We ran HSE on V_O with added F near the a-HfO<sub>2</sub>/a-InGaZnO<sub>4</sub> interface (0.8 Å deep in a-InGaZnO<sub>4</sub>, measured from interface 1) (remark: one site in one model; a nearby site is lower; a lower state of another sort isn't counted; includes a wider rearrangement of the stack; a lower structure may be missing; not checked against measurements) and found that its energy to release F to an interstitial site 5.0 Å into amorphous InGaZnO<sub>4</sub>, Fermi level at the VBM of amorphous InGaZnO<sub>4</sub> is 0.54 eV, its binding energy relative to interstitial F 5.0 Å into amorphous InGaZnO<sub>4</sub>, bound positive, midgap Fermi level of amorphous InGaZnO<sub>4</sub> is 0.54 eV and its E<sub>bind</sub> (> 0 if bound) relative to interstitial F 5.0 Å into amorphous InGaZnO<sub>4</sub>, E<sub>F</sub> at CBM (a-InGaZnO<sub>4</sub>) is 0.54 eV.